| formula | system | method | remark | isotropic part of the zinc-67 hyperfine coupling [MHz] | ⁶⁷Zn anisotropic hyperfine constant b (A∥ = a + 2b) [MHz] |
|---|---|---|---|---|---|
| wurtzite zinc(II) oxide | N incorporated on the O sublattice adjacent to N incorporated on the O sublattice, charge +1, spin 1/2, about C1 symmetry, nucleus: Zn with 3 O at 1.92 to 1.93 Å and 1 N at 2.11 Å, 2.82 Å from the atom with the most spin | r2SCAN on HSE06 geometries | this charge is never the stable one; the isotropic part lacks core polarization | 32.7 | 3.26 |